Computed values

A (10-10) slab of intermetallic Mg2Eu (thickness of about 11 Å, with substitution of the outermost Eu by Ca) was studied in BEEF-vdW, where its work function φ equals 3.22 eV. Within MS0, Ta substituting for Lu in zircon-type LuVO4 (I41/amd) (1 in 6) is found to have a total spin magnetic moment of the cell of 2 μB and a largest single-site spin moment (m_max) of 0.923 μB. Within hybrid DFT (HSE06), a neutral P vacancy in Ga2PBi (I-42d) (32-atom cell, from the pure elements) (remark: doubtful: it includes the strain energy of another functional's geometry) is found to have a formation enthalpy of 3.31 eV. Within hybrid DFT (HSE06), the (10-11) surface of KSnF3 (R-3) (10.7 Å film) is found to have an electron affinity of 1.09 eV. Na2 S4 Sb1 Sc1 (P2/m) was studied in PET-OMat-S+D3(BJ) (machine-learned potential), where its incompressibility equals 52 GPa. calcium copper indium silicide (Ca3CuIn3Si2) (P-62m) was studied in DFT (r2SCAN), where its lattice constant a equals 7.263 Å, its unit-cell edge length c equals 4.414 Å, its density equals 4.812 g/cm^3, its average nearest-neighbor distance equals 2.874 Å and its shortest interatomic distance equals 2.793 Å. Within MACE-MPA-0 (machine-learned potential), the (0 1 0) surface of intermetallic Au3Sn2 (Fdd2) (slab thickness = 3.5 Å) is found to have a surface energy per unit area of 0.46 J m-2. A sheet of HfTiSnS6 (R3) (2 layers) was studied in HSE06+D3(BJ), where its hole effective mass m_h* harmonically averaged over directions equals 0.320 m₀. An iron-on-tungsten substitution (Fe_W) in strontium tungsten oxide (SrWO4) (C2/c) (1 of 4 replaced) was studied in r2SCAN+rVV10, where its total spin magnetic moment of the cell equals 2 μB and its largest single-site spin moment (m_max) equals 1.356 μB. The (11-20) surface of La3P2S (P-3m1) (10.5 Å film) was studied in r2SCAN+SOC, where its work function φ equals 2.67 eV. Within PET-OMat-S (machine-learned potential), intermetallic FeCo4Ni8 (C2/m) is found to have a formation energy from the elements of -0.01 eV atom⁻¹. Within r2SCAN+rVV10, a neutral Si vacancy (site 2 of 5) in GeSi5 (P-6m2) (48-atom cell, Ge-rich) is found to have a formation enthalpy of 2.83 eV.